magnesium monoxide (space group #225)
functional: PBE0@PBE
theoretical smallest direct gap: 7.198 eV
measured: band gap 8.0 eV (NaCl type)

KCsH2F4(100) slab (space group #97), 11.9 Å film
functional: HSE06@PBE
remark: doubtful: the cells may differ in a second way, such as a distortion that only some of them made, so their differences needn't come from the stated change
theoretical smallest direct gap: 8.491 eV